First-principles data

Task: estimate the DFT-r2SCAN result for the (01-15) surface of InGaN2 (R3m) (remark: may be polar).
Answer: surface energy γ 1.87 J/m2

Q: What does DFT-r2SCAN give for the (11-1) surface of Cs2SnSe3 (C2/m)?
A: The surface energy γ is 0.12 J/m2.

Q: What does r²SCAN+rVV10 give for the Pb6Y2HfSn2Te13 (1-30) surface (P-1, triclinic)?
A: The surface energy γ is 0.35 J/m2.

Task: estimate the DFT-r2SCAN result for the TiW2C2 (01-18) surface (R-3m, rhombohedral).
Answer: surface energy γ 2.45 J/m2

Q: What does r²SCAN+rVV10 give for the Ac2O3 (101) surface (P2_1/m, monoclinic)?
A: The surface energy γ is 0.81 J/m2.

Task: estimate the DFT-r2SCAN result for the BaCaPd4Si4 (021) surface (C2, monoclinic).
Answer: surface energy γ 1.02 J/m2

Task: estimate the DFT-r2SCAN result for the Sr3LuScO6 (10-10) surface (R-3c, rhombohedral).
Answer: surface energy γ 1.25 J/m2

Task: estimate the DFT-PBEsol result for the ThCr2Si2-type SrCo2Si2 (001) surface (no spin).
Answer: surface energy γ 1.23 J/m2